ScPd<sub>6</sub>Pt in P4/mmm; DFT-r2SCAN; average Bader volume per Sc atom: 9.7 Å³; average Bader volume per Pd atom: 16.0 Å³; average Bader volume per Pt atom: 17.3 Å³
Cs4Ac3BiS8 in R-3m; r2SCAN+rVV10; average Bader volume per Cs atom: 38.4 Å³; average Bader volume per Bi atom: 23.7 Å³; average Bader volume per Ac atom: 25.2 Å³; average Bader volume per S atom: 35.3 Å³
SrLa<sub>8</sub>Co<sub>4</sub> in I4/m; DFT-r2SCAN; average Bader volume per Sr atom: 38.3 Å³; average Bader volume per La atom: 33.7 Å³; average Bader volume per Co atom: 26.8 Å³
Hf<sub>2</sub>IrPd in Cmcm; DFT-r2SCAN; average Bader volume per Hf atom: 13.4 Å³; average Bader volume per Ir atom: 25.5 Å³; average Bader volume per Pd atom: 20.8 Å³
Nb4MnRh5 in P4/mmm; DFT-r2SCAN; average Bader volume per Nb atom: 13.6 Å³; average Bader volume per Mn atom: 10.7 Å³; average Bader volume per Rh atom: 17.6 Å³
Ni<sub>5</sub>MnO<sub>4</sub>(BO<sub>3</sub>)<sub>2</sub> in Pmc2<sub>1</sub>; r2SCAN+U; average Bader volume per Ni atom: 8.4 Å³; average Bader volume per Mn atom: 7.5 Å³; average Bader volume per B atom: 1.5 Å³; average Bader volume per O atom: 11.4 Å³
Ti2SiSb3 in P-4m2; DFT-r2SCAN; average Bader volume per Ti atom: 11.2 Å³; average Bader volume per Si atom: 18.6 Å³; average Bader volume per Sb atom: 26.0 Å³
Cs<sub>2</sub>RbNpF<sub>8</sub> in I-4m2; r2SCAN+U; average Bader volume per Cs atom: 34.9 Å³; average Bader volume per Rb atom: 26.8 Å³; average Bader volume per Np atom: 14.2 Å³; average Bader volume per F atom: 15.7 Å³